Computed values

With TASK on r²SCAN geometries, we obtain for crystalline Si3Ge (P-4m2) with 3.8×10²⁰ cm⁻³ of B impurities at 1.04% Si-site occupancy (ordered alloy, neutral-dopant supercell, site adjacent to 4 Si atoms, cell held at the pristine r2SCAN lattice, -42m point symmetry at the site, spin-orbit coupling omitted) (remark: not checked against measurements; another form is close in energy, and other methods may prefer it) an energy of the conduction valley at 0.33 of the way from Γ to Z relative to the band edge (undoped host) of 0.254 eV and a change on doping in the energy of the conduction valley at 0.33 of the way from Γ to Z relative to the band edge of 0.020 eV.